Calculated properties

cubic Mg3N2 (Ia-3), Br(N) (site 2 of 2), 1 in 16 by DFT (PBEsol) (remark: doubtful) → total spin moment ms of the cell 0.445 Bohr magnetons, largest atomic spin magnetic moment 0.005 Bohr magnetons
tetragonal MoNZr (101) surface (P4/nmm), 11.8 Å film by DFT (r2SCAN) → electron work function 4.06 eV
monoclinic AsB7P4Sb2 (Cm) by HISS → calculated largest gap near EF 1.630 eV, calculated gap between the highest occupied and lowest unoccupied levels 1.630 eV
triclinic Cu2MgO8P2 (P1), neutral V(Cu) (site 2 of 2), 26-atom cell, from the pure elements by r²SCAN+D4 (remark: doubtful: it includes the strain energy of another functional's geometry) → E_form 3.98 eV
Ta3Nb2Ge (Cmmm) by DFT-LDA (remark: doubtful: it includes the strain energy of another functional's geometry) → formation energy -0.10 eV per atom
hexagonal BeHfSi (P63/mmc), Ge(Si), 1 in 24 by SOGGA → calculated gap between the highest occupied and lowest unoccupied levels 0.000 eV
hexagonal CuGaMn (10-10) surface (P63/mmc), 10.6 Å film by DFT-LDA → electron work function 4.85 eV
hexagonal C2GeHf4P (11-20) surface (P-6m2), 6.6 Å film by DFT (r2SCAN) → electronic DOS in a window of about ±0.2 eV centered on the Fermi energy 0.505 states/eV per atom
orthorhombic GeSi15 (Pmm2), neutral V(Si) (site 7 of 11), 32-atom cell by DFT (PBEsol) → average displacement of first-nearest-neighbor atoms away from the defect site -0.189 Å, largest host-atom relaxation distance 0.241 Å
orthorhombic AsBaF (001) surface (Cmcm), 6.5 Å film by HISS+SOC → calculated bandgap 0.43 eV
SnGe9Si6 (R3m), neutral Ge vacancy (site 2 of 9), 48-atom cell, from the pure elements by DFT (PBEsol) (remark: doubtful) → E_form 2.51 eV
Sc3SiS2 (C2/m), In substituting for Sc (site 1 of 2), 1 in 15 by PET-OMat-S (machine-learned potential) → ΔE_sub 3.23 eV
hexagonal InTi2 (11-20) surface (P63/mmc), 9.4 Å film by DFT (r2SCAN) → surface energy γ 1.63 J/m2
hexagonal Ni3Sc2Zn (10-10) surface (P63/mmc), 4.3 Å film by optB88-vdW → electron work function 2.95 eV
orthorhombic CoFe2Ni5 (Pbam), neutral V(Ni) (site 2 of 3), 32-atom cell by DFT (PBEsol) → electronic DOS in a window of about ±0.4 eV centered on the Fermi energy 0.839 states/eV per atom, spin polarisation in the vicinity of the Fermi level -49.29 %, total spin moment ms of the cell 40.35 Bohr magnetons, largest atomic spin magnetic moment 2.866 Bohr magnetons
cubic PuRu (110) surface (Pm-3m), 9.4 Å film by PET-OMat-S (machine-learned potential) → surface energy γ 1.01 J/m2
monoclinic Al9Nb2Ta (100) surface (C2/m), 8.6 Å film by DFT (r2SCAN) → electronic DOS in a window of about ±0.2 eV centered on the Fermi energy 0.740 states/eV per atom
monoclinic C2N2NiS2 (C2/m), Pt(Ni), 1 in 4 by r²SCAN+rVV10 → unit-cell edge length a 10.41 Å, b-axis length 3.721 Å, cell length c 6.026 Å, doped-site bond distance d_avg, averaged over the 2 nearest neighbours 1.943 Å, volume change per atom 4.216 %
rhombohedral Bi2CaO6Sn (R3), N(O) (4-fold site), 1 in 18 by DFT (r2SCAN) (remark: doubtful: the cells may differ in a second way, such as a distortion that only some of them made, so their differences needn't come from the stated change) → cell length c 14.93 Å, doped-site bond distance d_avg, averaged over the 4 nearest neighbours 2.332 Å, volume change per atom 1.788 %
rhombohedral Cl6K3Y (R-3), I(Cl), 1 in 18 by DFT (PBEsol) → ΔE_sub 0.94 eV
tetragonal HfIr2Y (P4/mmm) by DFT-LDA → electronic DOS in a window of about ±0.2 eV centered on the Fermi energy 0.649 states/eV per atom, mean Fermi velocity ⟨vF⟩ 3.650 10⁵ m/s
RbKCuAs (Ama2) by PET-OMat-S (machine-learned potential) → formation energy -0.32 eV per atom
orthorhombic AgMo6 (010) surface (Fmmm), 4.4 Å film by PET-OMat-S (machine-learned potential) → surface energy γ 2.18 J/m2
tetragonal Ag2KPSe4 (I-42m) by hybrid DFT (HSE06) → unit-cell edge length a 6.957 Å, cell length c 8.817 Å, calculated density 4.683 g/cm3, mean nearest-neighbor separation 2.479 Å, closest atom–atom distance 2.213 Å